compound & space group & case & functional & remark & result \\
\hline
SrHg2Al2 & #139 & - & MS-PBEl & - & DOS within ~0.2 eV of EF 0.339 states/eV per atom \\
Y2B & #166 & with the lattice vectors of Y2C & rev-vdW-DF2 & - & DOS within ~0.2 eV of EF 1.643 states/eV per atom; Fermi velocity averaged over the Fermi surface 1.982 10⁵ m/s \\
TaTi2 & #65 & - & PBEsol & - & DOS within ~0.2 eV of EF 1.959 states/eV per atom; orientationally averaged unscreened plasma frequency 5.713 eV; orientationally averaged ρλ figure of merit 5.101 10⁻¹⁶ Ω m² \\
Sc3SbBi2 & P-3m1 & on the lattice of Y3SbBi2 & PBEsol & - & DOS within ~0.2 eV of EF 0.213 states/eV per atom \\
TaCu3 & #194 & - & r2SCAN & - & DOS within ~0.2 eV of EF 0.771 states/eV per atom \\
PdNO2F6 & #65 & at a pressure of 1.5 GPa & SCAN+rVV10 & - & DOS within ~0.2 eV of EF 0.464 states/eV per atom; near-EF spin polarization -91.57 %; largest local magnetic moment (spin contribution) 0.360 Bohr magnetons \\
LaCuPdIn & R3m & on the lattice of LaPtPdIn & HSE06 & - & DOS within ~0.2 eV of EF 0.635 states/eV per atom; Fermi velocity averaged over the Fermi surface 5.372 10⁵ m/s \\
Hf3Zn2Ga & P-3m1 & - & PBEsol & - & DOS within ~0.2 eV of EF 0.669 states/eV per atom; single-crystal elastic constant C11 200.1 GPa; single-crystal elastic constant C12 107.3 GPa; single-crystal elastic constant C13 73.01 GPa; single-crystal elastic constant C33 231.4 GPa; single-crystal elastic constant C44 19.87 GPa \\
Ca2PtAuN & #123 & - & r2SCAN & - & DOS within ~0.2 eV of EF 0.438 states/eV per atom; orientationally averaged unscreened plasma frequency 4.537 eV; Drude plasma frequency for light polarized in the basal plane 3.244 eV; bare c-axis plasma frequency ωp,c 6.381 eV; orientationally averaged ρλ figure of merit 15.37 10⁻¹⁶ Ω m²; basal-plane ρλ 30.46 10⁻¹⁶ Ω m² \\
LaBiRuAlO6 & R3 & - & rMGGAC & - & DOS within ~0.2 eV of EF 0.409 states/eV per atom; near-EF spin polarization -99.99 %; largest local magnetic moment (spin contribution) 0.749 Bohr magnetons \\
ZrPtGa & #194 & +1.5% [11-20] uniaxial strain & r2SCAN & - & DOS within ~0.2 eV of EF 0.532 states/eV per atom; stress along the uniaxial loading direction (positive for tension) 3.238 GPa \\
Li3Al & #225 & - & r2SCAN & - & DOS within ~0.2 eV of EF 0.391 states/eV per atom; Fermi velocity averaged over the Fermi surface 8.590 10⁵ m/s \\
Sc3GeSe2 & #71 & -3% [100] uniaxial strain & TM & - & DOS within ~0.2 eV of EF 0.334 states/eV per atom; strain-induced change in total energy 6.173 meV per atom; stress along the uniaxial loading direction (positive for tension) -3.413 GPa \\
NbTi3Si4 & Pmm2 & - & PBEsol & - & DOS within ~0.2 eV of EF 0.489 states/eV per atom; isotropic shear modulus μ (Hill approximation) 88.46 GPa; polycrystalline Young's modulus (Hill) 222.9 GPa; polycrystalline Poisson's ratio ν (Hill average) 0.260; longitudinal wave velocity of the polycrystalline aggregate 7.476 km/s; transverse elastic wave velocity in the polycrystal 4.259 km/s \\
TaHfMo4 & #164 & with the lattice vectors of TaNbMo4 & LDA & - & DOS within ~0.2 eV of EF 0.693 states/eV per atom \\
Nb3Co2Cu & #164 & - & MS1 & - & DOS within ~0.2 eV of EF 0.814 states/eV per atom \\
Ta2BeCo3 & R-3m & - & MN12-SX & - & DOS within ~0.2 eV of EF 0.434 states/eV per atom \\
SrPdNi & #74 & - & HSE06 & - & DOS within ~0.2 eV of EF 0.288 states/eV per atom \\
Sr2AgGa & #123 & - & SG4 & doubtful & DOS within ~0.2 eV of EF 0.680 states/eV per atom; Fermi velocity averaged over the Fermi surface 4.197 10⁵ m/s \\
SrMgZnIn2 & #119 & - & r2SCAN & - & DOS within ~0.2 eV of EF 0.425 states/eV per atom; orientationally averaged unscreened plasma frequency 5.305 eV; Drude plasma frequency for light polarized in the basal plane 5.083 eV; bare c-axis plasma frequency ωp,c 5.722 eV; orientationally averaged ρλ figure of merit 14.73 10⁻¹⁶ Ω m²; basal-plane ρλ 15.64 10⁻¹⁶ Ω m² \\
BaPd2 & #191 & - & optB88-vdW & - & DOS within ~0.2 eV of EF 0.250 states/eV per atom; Fermi velocity averaged over the Fermi surface 3.929 10⁵ m/s \\
Ti3Ni & #123 & with the lattice vectors of Zr3Ni & rev-vdW-DF2 & - & DOS within ~0.2 eV of EF 1.717 states/eV per atom; Fermi velocity averaged over the Fermi surface 1.661 10⁵ m/s \\
ZrSiSb2 & #38 & - & PBEsol & doubtful & DOS within ~0.2 eV of EF 0.118 states/eV per atom; orientationally averaged unscreened plasma frequency 2.320 eV \\
PdPtSb & F-43m & - & PBEsol & - & DOS within ~0.2 eV of EF 0.591 states/eV per atom; Fermi velocity averaged over the Fermi surface 7.209 10⁵ m/s; single-crystal elastic constant C11 145.9 GPa; single-crystal elastic constant C12 151.6 GPa; single-crystal elastic constant C44 -10.79 GPa; orientationally averaged unscreened plasma frequency 6.516 eV \\
SrZn2In & #216 & with the lattice vectors of SrMg2In & HISS & - & DOS within ~0.2 eV of EF 0.443 states/eV per atom \\
MgSc2HfN4 & #10 & - & optB88-vdW & - & DOS within ~0.2 eV of EF 0.032 states/eV per atom \\
Sr2Zn4InGaGe2 & #38 & with the lattice vectors of Sr2Zn4AlGaGe2 & PBEsol & - & DOS within ~0.2 eV of EF 0.238 states/eV per atom \\
ZrWFe2 & #123 & - & r2SCAN & - & DOS within ~0.2 eV of EF 0.798 states/eV per atom; Fermi velocity averaged over the Fermi surface 3.015 10⁵ m/s; near-EF spin polarization 23.06 %; largest local magnetic moment (spin contribution) 1.807 Bohr magnetons \\
Sn2CuIn & #123 & - & HSE06 & - & DOS within ~0.2 eV of EF 0.381 states/eV per atom \\
Ta2RuCN2 & #6 & - & r2SCAN+SOC & - & DOS within ~0.2 eV of EF 0.485 states/eV per atom \\
TiNi2 & #63 & - & HISS & doubtful: the average over energy may be far from the value at the Fermi level itself, and can even change the other way & DOS within ~0.2 eV of EF 0.443 states/eV per atom \\
B2 VRu & Pm-3m & - & WC & - & DOS within ~0.2 eV of EF 1.641 states/eV per atom; Fermi velocity averaged over the Fermi surface 2.979 10⁵ m/s \\